Computed values

GeSi5N8 (space group Pm) (-2.4% biaxial strain in the (001) plane) was studied in GFN1-xTB (tight binding), where its calculated band gap equals 4.02 eV.

A sheet of WS2 (+1.5% in-plane biaxial strain) was studied in DFT (PBE), where its electron affinity equals 4.16 eV.

Al2O3 (space group R-3, #148) was studied in DFT (PBE), where its density equals 3.695 g/cm³, its mean distance to the nearest neighbour equals 1.863 Å, its lattice constant a equals 4.841 Å, its lattice constant c equals 13.55 Å and its shortest distance from Al to another atom equals 1.845 Å. Experimentally, Al2O3 (phase not stated) has a density of 3.96 g/cm³ (298 K, fiber).

Within DFT (PBEsol), Pb6SeS5 (space group C2/m, #12) (remark: doubtful) is found to have a hole mass (harmonic mean over directions) of 0.125 m_e.

Ag2CuAl (space group Pmm2, #25) (in the unit cell of Ag2CuSn) was studied in DFT (PBE), where its mean distance to the nearest neighbour equals 2.766 Å and its mean distance from the Al site to its 12 nearest neighbours equals 2.943 Å.

Within DFT (r2SCAN), Hf2TiS6 (space group P-3m1, #164) is found to have a calculated smallest direct gap of 0.627 eV.

Within DFT (LDA), CaF2 (space group Fm-3m, #225) is found to have a hole mass (harmonic mean over directions) of 1.793 m_e.

InAlN2 (space group P3m1, #156) (biaxial ε∥ = -1%, (0001) plane) was studied in DFT (PBE), where its volume equals 13.1 Å³/atom.

KEuCo4P4 (space group Cmmm, #65) was studied in PBE+U, where its net moment equals 0.78 μB/atom.

NbWMo2S8 (space group Pmm2, #25) (biaxial ε∥ = -1%, (010) plane) was studied in r2SCAN+D3(BJ), where its density of states within about 0.4 eV of the Fermi level equals 0.213 states/eV per atom, its energy relative to the unstrained cell equals 3.255 meV/atom and its mean in-plane stress, positive in tension equals -2.865 GPa.

SnPbSi6 (space group R3m, #160) (biaxial ε∥ = -1%, (0001) plane) was studied in PET-MAD-S 1.6 (machine-learned potential), where its energy relative to the unstrained cell equals 2.389 meV/atom and its mean in-plane stress, positive in tension equals -1.585 GPa.

Within PBE+U, Ba2SmFe3O7 (space group Fmm2, #42) is found to have an energy of formation of -2.49 eV/atom.